Calculated properties

Ti2TaVC4 [P2/m]
functional: r²SCAN
hydrostatic bulk modulus: 283 GPa